Calculated properties

optB88-vdW//r2SCAN+rVV10 predicts that SiCl4 adsorbed on non-crystalline HfO₂ with 6.7 surface OH groups per square nanometer (1.19 nm² cell) (remark: not checked against measurements; one patch of a glass that a learned potential made) has an adsorption energy of the intact molecule, negative when bound of -1.30 eV.

r2SCAN+rVV10 predicts that an inhibitor layer of acetone (bound by acetone → C3H5O* + ½ H2) on TiN(100) (clean surface) (1.78 nm² cell, 0.6 molecules per nm²) has an A_vdW/A_surface, with A_vdW the area covered by the molecules' van der Waals spheres of 0.14, a diameter of the widest gap between adsorbed molecules of 12.3 Å and a ⟨z_top⟩ of the adsorbed molecules relative to the surface of 4.1 Å.